First-principles data

## In diffusion in bulk fcc Cu
DFT-r2SCAN results
remark: this method missed its lab check
energy of substitutional In relative to the lowest-energy In configuration there: 0.00 eV
energy of substitutional In paired with an Cu-site vacancy, relative to the lowest-energy In state there: 0.86 eV